orthorhombic AgBrHgS [Pmma, no. 51] by PBE => E_f -0.30 eV/atom
Y2Hf3Os2Ir3 [P4/mmm] by PBE => E_f -0.76 eV/atom
tetragonal As3Mn2RbZn2 [P4mm, no. 99] by HSE06 => E_f -0.49 eV/atom
Yb2Al4O [P-6m2] by r²SCAN => E_f -1.03 eV/atom
rhombohedral Sb2Te5Tl4 [R-3m, no. 166] by r2SCAN+rVV10 => E_f -0.23 eV/atom
rhombohedral BiKO6Tc2 [R3, no. 146] by r2SCAN+rVV10 => E_f -1.66 eV/atom
orthorhombic B2O6TaTl [Pmn2_1, no. 31] by HSE06 => E_f -2.46 eV/atom
Mn4Ni3Pt [P4/mmm] by r²SCAN => E_f -0.38 eV/atom
orthorhombic AlPtSi [Pnma, no. 62] by r²SCAN => E_f -0.49 eV/atom
hexagonal Ir2RhSn3Zr3 [P-62c, no. 190] by r²SCAN => E_f -0.85 eV/atom
Rb2O [P4/nmm] by r²SCAN => E_f -1.01 eV/atom; vs measured: Rb2O (Fm-3m): formation enthalpy -78.9 kcal/mol (marked doubtful in source)
h-indium manganite [P6_3cm, no. 185] by r²SCAN => E_f -1.97 eV/atom